Calculated properties

Task: estimate the r2SCAN+rVV10 result for the (100) surface of Cu2GaBTe4 (I-4).
Answer: surface energy 0.78 J m⁻²

Q: What does r2SCAN give for the (101) surface of BeGe2B2O8 (I41/acd)?
A: The surface energy is 1.15 J m⁻².

Task: estimate the r2SCAN result for a (001) slab of CsRuIr$_2$As$_3$ (F222).
Answer: surface energy 0.23 J m⁻²

Q: What does r2SCAN give for the (0001) surface of Ti9Au2Si2C4N2 (R-3m)?
A: The surface energy is 0.87 J m⁻².

Q: What does r2SCAN+rVV10 give for a (001) slab of Ga(TeO$_3$)(OH) (P2$_1$/m)?
A: The surface energy is 0.39 J m⁻².

Task: estimate the r2SCAN+D4 result for a (0001) slab of GaSiSe (P6$_3$mc).
Answer: surface energy 0.12 J m⁻²

Task: estimate the r2SCAN result for a (11$\bar{1}$) slab of Na$_4$ZnTeO$_6$ (C2/m).
Answer: surface energy 0.75 J m⁻²

Task: estimate the r2SCAN+rVV10 result for the (232) surface of Zn6In5GaAs6Te6 (Pmm2).
Answer: surface energy 0.58 J m⁻²

Task: estimate the r2SCAN result for a (041) slab of ScNi$_4$Si (Cmmm) (spin polarisation off).
Answer: surface energy 2.14 J m⁻²

Task: estimate the r2SCAN result for the (01-12) surface of Co7Ge2 (P-3m1).
Answer: surface energy 1.87 J m⁻²

Q: What does r2SCAN give for a (101) slab of La$_3$Si$_6$N$_{11}$ (P4bm)?
A: The surface energy is 2.01 J m⁻².

Task: estimate the r2SCAN result for a (111) slab of PtAlSi (F$\bar{4}$3m).
Answer: surface energy 1.29 J m⁻²

Q: What does LDA give for a (112) slab of SrCa$_2$Be$_2$ZnSi$_3$ (Cmcm)?
A: The surface energy is 1.24 J m⁻².

Task: estimate the r2SCAN result for a (10$\bar{1}$2) slab of KBa$_2$Pt$_8$ (P3m1).
Answer: surface energy 1.02 J m⁻²

Task: estimate the r2SCAN result for the (10-11) surface of α-MnTe (P63/mmc) (remark: may be polar).
Answer: surface energy 0.57 J m⁻²

Q: What does r2SCAN give for the (10-11) surface of TiNbTc (P3m1)?
A: The surface energy is 2.70 J m⁻².

Task: estimate the r2SCAN+rVV10 result for the (10-11) surface of NaSbTe2 (P-3m1) (remark: may be polar).
Answer: surface energy 0.71 J m⁻²

Q: What does r2SCAN give for a (02$\bar{2}$1) slab of La$_5$Sm$_3$O$_{12}$ (P3m1)?
A: The surface energy is 0.85 J m⁻².

Task: estimate the r2SCAN result for a (151) slab of Sc$_2$Hf$_3$B$_2$C$_4$ (Cmcm).
Answer: surface energy 2.06 J m⁻²

Task: estimate the r2SCAN+rVV10 result for the (10-12) surface of NaLiSc2Te4 (P-3m1).
Answer: surface energy 0.54 J m⁻²

Task: estimate the r2SCAN result for the (112) surface of Cu2ZnSnS4 (I-4) (remark: may be polar).
Answer: surface energy 0.53 J m⁻²

Q: What does r2SCAN give for a (001) slab of ZnGaO(BO$_3$) (Pnma)?
A: The surface energy is 1.01 J m⁻².

Q: What does r2SCAN give for a (111) slab of ordered Sr$_{0.5}$Ca$_{0.5}$Ni$_2$ (F$\bar{4}$3m) (another termination)?
A: The surface energy is 0.94 J m⁻².

Task: estimate the r2SCAN+rVV10 result for a (10$\bar{1}$4) slab of CdAlSbTe (R3m).
Answer: surface energy 0.69 J m⁻²

Q: What does r2SCAN give for a (02$\bar{2}$1) slab of AlRhF$_6$ (R$\bar{3}$)?
A: The surface energy is 1.23 J m⁻².

Task: estimate the r2SCAN result for a (110) slab of Gd$_3$GaO (Pm$\bar{3}$m).
Answer: surface energy 1.08 J m⁻²

Task: estimate the r2SCAN+U result for a (1$\bar{1}$0) slab of Na$_2$Ca$_6$Mn$_8$Si$_{15}$H$_3$O$_{42}$(BO$_3$) (P1).
Answer: surface energy 0.83 J m⁻²

Task: estimate the r2SCAN+rVV10 result for a (112) slab of ordered Ba$_{0.25}$Ca$_{0.75}$Te$_{0.5}$Se$_{0.5}$ (P4/nmm).
Answer: surface energy 0.52 J m⁻²

Task: estimate the r2SCAN+rVV10 result for the (114) surface of LiCu2SbS4 (I-4) (remark: may be polar).
Answer: surface energy 0.62 J m⁻²

Q: What does r2SCAN give for a (101) slab of lanthanum orthoarsenate (I4$_1$/a)?
A: The surface energy is 1.00 J m⁻².

Q: What does r2SCAN+rVV10 give for the (10-2) surface of PbCdBr4 (P2/c)?
A: The surface energy is 0.32 J m⁻².

Task: estimate the r2SCAN result for a (10$\bar{1}$0) slab of B$_6$AsP$_5$ (P31m).
Answer: surface energy 1.72 J m⁻²